First-principles data

Zn substituting for Al in Sc2AlN3 [P21/m] (1 in 4) was studied in DFT (LDA) (remark: doubtful), where its net spin magnetic moment per cell equals 0.110 μB and its highest spin magnetic moment among all atomic sites equals 0.019 μB.